| formula | space group | case | functional | remark | result |
|---|---|---|---|---|---|
| wurtzite AlN | P63mc | Tc on Al's site, charge +2, spin 1, about C3v symmetry, nucleus: N with 4 Al at 1.88 to 1.96 Å, 2.92 Å from the atom with the most spin | r2SCAN on HSE06 geometries | - | quadrupole coupling eQVzz/h of ¹⁴N 0.56 MHz; net spin on the atom (in its Voronoi cell) -0.005 electrons |
| BN (boron nitride) | F-43m | complex formed by a N monovacancy and a H interstitial, charge +1, spin 1/2, about C3v symmetry, nucleus: N with 4 B at 1.54 to 1.56 Å, 2.21 Å from the atom with the most spin, mean of 3 alike | DD-PBE0 on HSE06 geometries | the sign means little, as η is near 1 | quadrupole coupling eQVzz/h of ¹⁴N 0.23 MHz |